| crystal | symmetry | functional | remark | result |
|---|---|---|---|---|
| Mg3Ru2CuSn3 | P-62m | DFT (r2SCAN) | - | energy of formation -0.11 eV per atom |
| Mg2ZnBi2 | Ibam | r²SCAN+rVV10 | metallic, and in good metals electrons carry most of the heat | bulk over shear modulus 2.50; longitudinal sound speed 3.12 km/s; transverse sound speed 1.59 km/s; mean sound speed 1.79 km/s; Debye temperature 182 K; minimum lattice thermal conductivity 0.41 W/(m K) |
| layered Li2MnO3 | C2/m | r²SCAN+U | - | electron mass (along b) 5.4 m_e; electron mass (at 2° from a) 6.1 m_e |
| Y5GaBi2 | Pnma | r²SCAN+rVV10 | - | volume 28.2 Å³ per atom |
| TiPd3Zn2 | P4/mmm | DFT (r2SCAN) | - | shear modulus 61.9 GPa; Young's modulus 165 GPa; Poisson ratio 0.33; density 9.55 g/cm³; hydrostatic bulk modulus 164 GPa; universal anisotropy index 0.91 |
| Cu2MnTe2 | F-43m | DFT (r2SCAN) | - | nearest neighbours (Cu–Te) 2.56 Å; nearest neighbours (Cu–Mn) 2.62 Å |
| AsTeSe4 | C2/m | r²SCAN+rVV10 | - | width of hyperbolic range 0.00 eV; mean interband ε2 from 800 to 2500 nm 3.8 |
| AcNi3Cu2 | P6/mmm | DFT (r2SCAN) | - | colour CIELAB (L*) 80; colour CIELAB (a*) -2; colour CIELAB (b*) 4; colour CIELAB (C*) 4 |
| Y8IrZn2 | C2/m | DFT (r2SCAN) | - | nearest neighbours (Y–Zn) 2.82 Å; nearest neighbours (Y–Ir) 2.88 Å |
| Hf2ZrC3 | P-3m1 | DFT (r2SCAN) | - | elastic constant (C11) 486 GPa; elastic constant (C12) 114 GPa; elastic constant (C13) 120 GPa; elastic constant (C33) 480 GPa; elastic constant (C44) 191 GPa; elastic constant (C14) 8.1 GPa |
| BaMg2In2 | I4/mmm | DFT (r2SCAN) | - | wavelength (dip in reflectance) 440 nm; reflectance (dip in reflectance) 41 % |
| Sr3SiH2 | Cmcm | hybrid DFT (HSE06) | - | theoretical least direct gap 0.79 eV; theoretical band gap with spin-orbit coupling 0.79 eV |
| Cs3CrO4 | C2 | r²SCAN+U | - | mean electron mass 10.00 electron masses |
| La4InGa2 | R-3m | DFT (r2SCAN) | - | electrons per atom (filled shells, In 5p) 1.8; band centre from the Fermi level (filled shells, In 5p) -1.63 eV; electrons per atom (filled shells, Ga 4s) 1.2; band centre from the Fermi level (filled shells, Ga 4s) -5.81 eV; electrons per atom (filled shells, Ga 4p) 2.1; band centre from the Fermi level (filled shells, Ga 4p) -1.31 eV |
| Mg2Ir2PdZn5 | P4/mbm | DFT (r2SCAN) | - | energy of formation -0.33 eV per atom |
| ScTiRu2 | P4/mmm | DFT (r2SCAN) | - | resistivity times mean free path along worst axis 10.4 ×10⁻¹⁶ Ω m² |